Computed values

Calculations on monoclinic ordered LaZn1.5Hg1.5Si (C2, no. 5) with AM05 (remark: doubtful: it includes the strain energy of another functional's geometry) yield a formation energy from the elements of -0.42 eV/atom.
Calculations on cubic aluminum orthovanadate (F-43m, no. 216) with PET-OMAD-S (machine-learned potential) yield a lowest optical-branch frequency at the BZ center (negative for an imaginary mode) of 38.59 cm^-1.
With DFT (PBEsol), we obtain for tetragonal ordered W0.5Mo0.5Ru (I4/mmm, no. 139) a lowest optical-branch frequency at the BZ center (negative for an imaginary mode) of 130.0 cm^-1, a 300 K lattice-scattering resistivity in the basal plane of 12.59 μΩ-cm, a c-axis resistivity due to electron-phonon scattering at room temperature of 15.07 μΩ-cm, a λ_e-ph of 0.911 and a 300 K electron mean free path of 4.121 nm.
Calculations on Mg2Si2P3Bi (C2) with r2SCAN+SOC yield a V/N of 23.3 Å³ per atom.